formula; space group; theory; formation energy [eV/atom]
NbZrBaSe₅; P1; r²SCAN; -1.55
AlGaAg₂O₄; C2/m; r²SCAN; -1.80
PtSnSe3; Pnma; rev-vdW-DF2; -0.38
TiFe₂BaO₆; C2/m; r²SCAN+U; -2.50
Gd₃O₄; P2₁/c; r²SCAN; -3.51
MnFeSe2I; P-1; r²SCAN+rVV10; -0.58
CrBF₆; P1̄; r²SCAN+U; -3.02
Rh5Sn3; Pbam; r²SCAN; -0.40
Al₉P; Cmcm; r²SCAN; 0.01
SnGe₅Si; P222₁; r²SCAN; 0.03
CuGe₂O₅; P2/m; r²SCAN; -1.53
MnSrO₂; Pmmn; r²SCAN; -2.42
BC₂N; R3m; r²SCAN; -0.41
Ta₇Zr₂Sc₂C₉; P1̄; r²SCAN; -0.80
Cd₄Hg₃Te₆I₂; P3m1; r²SCAN+rVV10; -0.39
Ag₃Hf₂B₃; P3̄m1; r²SCAN; -0.57